Within LAK on r2SCAN geometries, a Ga atom (bonded to 4 O; 3.83 Å from the defect) at an O vacancy holding one H (charge -1; as H on metal; the missing O was bonded to 1 In, 1 Ga and 1 Zn; nearest metals Ga at 1.8 Å, Zn at 2.1 Å, In at 2.3 Å, Zn at 2.9 Å and Zn at 3.2 Å) in a-InGaZnO4 (low density, 5.24 g/cc) (remark: such values missed their lab check; a learned potential made the glass; it may ionize in a larger cell; metals trap two of the electrons, and in HSE06 such forms are almost never as stable as charge +1) is found to have a C_Q (e²qQ/h) of ⁷¹Ga of 11.1 MHz.